At the PET-OMAD-S (machine-learned potential) level, ordered Mg0.5Zn0.5O [R3m, no. 160] (-2.25% biaxial (10-10) strain at constant perpendicular cell length) shows a lowest zone-centre optic mode frequency (negative when imaginary) of 107.5 1/cm.
At the DFT-PBE level, TaSbO5 [Cmcm, no. 63] shows a lowest zone-centre optic mode frequency (negative when imaginary) of 48.82 1/cm.
At the PET-OMAD-S+D3(BJ) (machine-learned potential) level, a two-dimensional crystal of indium monosulfide (InS) shows a lowest zone-centre optic mode frequency (negative when imaginary) of 35.75 1/cm.
At the PET-OMAD-S (machine-learned potential) level, 3C-SiC [F-43m] (-1% uniaxial strain along [001]) shows a lowest zone-centre optic mode frequency (negative when imaginary) of 783.0 1/cm.
According to DFT-PBE, Al3P2As [P3m1, no. 156] (ε_[0001] = +0.5%, uniaxial) has a lowest zone-centre optic mode frequency (negative when imaginary) of 53.91 1/cm and an average electronic part of the relative permittivity of 8.600.
According to PET-OMAD-S (machine-learned potential), tetragonal cesium superoxide (-3.6% (001) biaxial strain) has a lowest zone-centre optic mode frequency (negative when imaginary) of 141.7 1/cm.
According to PBE+D3(BJ), YOBiS2 [P4/nmm] has a lowest zone-centre optic mode frequency (negative when imaginary) of 30.90 1/cm.
At the DFT-PBEsol level, CdMgSSe [Pmm2] shows a lowest zone-centre optic mode frequency (negative when imaginary) of 61.84 1/cm, an average electronic part of the relative permittivity of 5.522 and a polarization-averaged long-wavelength refractive index of 2.350.
According to EAM (force field), Ni2PtFe4 [R-3m, no. 166] has a lowest zone-centre optic mode frequency (negative when imaginary) of 117.8 1/cm.
According to DFT (r2SCAN), Mg3SeTe2 [Imm2, no. 44] has a lowest zone-centre optic mode frequency (negative when imaginary) of 55.75 1/cm.
At the MACE-MPA-0 (machine-learned potential) level, NiAs-type chromium antimonide [P6_3/mmc, no. 194] (P = 5 GPa) shows a lowest zone-centre optic mode frequency (negative when imaginary) of 133.8 1/cm.
According to r2SCAN+D3(BJ), cadmium chloride (CdCl2) [P-3m1, no. 164] has a lowest zone-centre optic mode frequency (negative when imaginary) of 137.1 1/cm, an average electronic part of the relative permittivity of 3.269, a polarization-averaged long-wavelength refractive index of 1.808 and a double refraction (ne − no) of -0.153. Experimentally, CdCl2 (R-3m) has a refractive index of 1.714 (at 589 nm, least principal value).